Computed values

Crystal & Symmetry & System & Method & Remark & Result \\
\hline
CuLiF$_2$ & R$\bar{3}$m & - & PBEsol+U & - & mean atomic volume 10.6 A^3/atom \\
B2 MnNi & Pm$\bar{3}$m & - & HSE06 & without LO-TO splitting & highest Γ-point phonon frequency 256 1/cm \\
Ta$_2$VTiO$_8$ & Imm2 & - & BEEF-vdW & - & mean atomic volume 11.5 A^3/atom \\
AlPd$_2$Fe$_2$ & R$\bar{3}$m & - & HSE06 & without LO-TO splitting & highest Γ-point phonon frequency 294 1/cm \\
In2GaAlSb4 & Amm2 & - & HSE06 & - & average nearest-neighbor distance around Ga (CN = 4) 2.688 Å \\
SrCaCo4Ge4 & Cmmm & - & r²SCAN & - & crystal density 6.532 g/cm³; mean distance to the closest neighbouring atom 2.482 Å; unit-cell parameter a 5.614 Å; b-axis lattice constant 10.54 Å; unit-cell parameter c 5.618 Å; mean Co-site bond distance (CN = 4) 2.316 Å \\
AuTi$_3$ & P4/mmm & under biaxial strain of +2% in the (001) plane & HSE12s & - & lowest zone-centre optic mode frequency (negative when imaginary) 98.17 1/cm \\
AuMnO2 & C2/m & on the lattice of AgMnO2 & HSE06 & - & total magnetic moment per atom 1.00 Bohr magnetons per atom \\
cesium silver bismuth bromide double perovskite & - & - & PBEsol & - & conduction-band effective mass 0.28 m_0 \\
Sn$_3$PdSr$_2$ & Cm & - & MACE-MPA-0 (machine-learned potential) & - & lowest zone-centre optic mode frequency (negative when imaginary) 54.06 1/cm \\
TiV5Sb2 & P-4m2 & - & PBEsol & - & lowest zone-centre optic mode frequency (negative when imaginary) 101.2 1/cm \\
BaSrTiTe2Se2 & P21 & - & r²SCAN & - & highest Γ-point phonon frequency of the simulation cell 366.8 1/cm \\